optB88-vdW//rev-vdW-DF2 gives the reaction MoH2Cp2* → MoH2(Cp)* + (Cp)* on Mo(110) precovered with 4.6 NH per nm² (1.75 nm² cell) (remark: the same calculation in rev-vdW-DF2 missed its lab check on clean surfaces' barriers) an activation barrier from the adsorbed reactant of 0.22 eV and an energy of the transition state relative to the gas-phase reactant of -3.47 eV. RPBE//r²SCAN+rVV10 predicts that the reaction NH3(g) + Cl* → NH2* + HCl(g) (exchange with a surface group; the molecule's H atom bonds to the surface group's Cl atom, and the rest of the molecule stays on the surface) at a surface Al atom on H-precovered AlN(0001), reaction site excepted (H-covered to 0.75 monolayer, next to an H-covered Al, 1.00 nm² periodic surface cell) (remark: not checked against measurements) has an adsorption energy before reaction (negative if bound) of -2.00 eV and a reaction energy (from the separated reactants to the separated products) of 0.17 eV. r²SCAN+rVV10 predicts that a shorted capacitor of polar (Pca21) Hf0.5Zr0.5O2 (001) between W(001) electrodes (8 cation planes thick, ordered alloy, bcc W strained to fit the film, abrupt single-domain model, polarization counted from cubic fluorite, at the interface that the polarization points away from) (remark: not checked against measurements; the electrode is strained by up to 5.2%) has an areal density of contacts from the film's O to the electrode's W of 15.1 per nm², a shortest length of contacts from the film's O to the electrode's W of 2.04 Å, a mean length of contacts from the film's O to the electrode's W of 2.19 Å, an areal density of contacts from the film's Hf to the electrode's W of 9.5 per nm², a shortest length of contacts from the film's Hf to the electrode's W of 2.90 Å and a mean length of contacts from the film's Hf to the electrode's W of 3.52 Å. ωB97X-D3(BJ) gives the vapor-phase oxidative addition (OA) step IrCl(CO)$_{3}$ + H$_{2}$O → IrH(OH)Cl(CO)$_{3}$ a reaction entropy at 298 K and 1 bar of -152.5 J/(mol K) and a zero-point contribution to the reaction enthalpy of 5.5 kJ/mol. r²SCAN+rVV10 gives P42/nmc-phase HfO$_{2}$ whose cation sites are 6.25% Sr and whose O sites are 3.12% vacant, the vacancies compensating the dopant (no applied stress, one SQS realization with cell contents Hf$_{30}$Sr$_{2}$O$_{62}$) (remark: this method missed its lab check; the tetragonal cell is distorted, and is tetragonal only on average) an energy relative to the polar Pca21 phase of -13.9 meV per formula unit. B2GP-PLYP-D3(BJ)//ωB97X-D3(BJ) gives gaseous TaH (name: tantalum monohydride) (remark: a ground state's spin is unsure) an electronic energy of the quintet relative to the triplet of 0.15 eV. transition-state theory on r²SCAN+rVV10 gives an isolated Ru adatom on Ir(111) under 1.5% biaxial compressive strain (remark: not checked against measurements) a rate per path of hopping in the easiest direction (25 °C) of 6e+08 s⁻¹, a rate per path of hopping in the easiest direction (100 °C) of 3.1e+09 s⁻¹, a rate per path of hopping in the easiest direction (250 °C) of 2e+10 s⁻¹ and a rate per path of hopping in the easiest direction (400 °C) of 5.7e+10 s⁻¹. ωB97M-V//r²SCAN+rVV10 predicts that the etch reaction SrF2(s) + 2 CH4(g) → Sr(CH3)2(g) + 2 HF(g) of bulk SrF2 in Fm-3m (remark: only r2SCAN+rVV10 has a lab check's verdict) has an overall reaction energy per atom removed of 10.14 eV.